## α-cristobalite SiO2(101) with 4.9 single silanols per nm², band of the antisymmetric C-H stretch of CH3 bonded to N (the lower in wavenumber of 2 such; 2 modes per cell) at the reacting site after the step Al-O-H* + Hf(NMe2)4 → Al-O-Hf(NMe2)3* + HNMe2 (earlier: AlMe3 monomer binds at O-H and loses Me as CH4, then H2O replaces the grafted group's Me with OH, releasing CH4 (twice)), 1.6 nm² cell
r2SCAN+rVV10 results
remark: the product may have lower forms
mean internuclear distance r of the bonds taking part in the stretch: 1.101 Å
longitudinal Cartesian force constant between the bonded atoms: 27.3 eV/Å²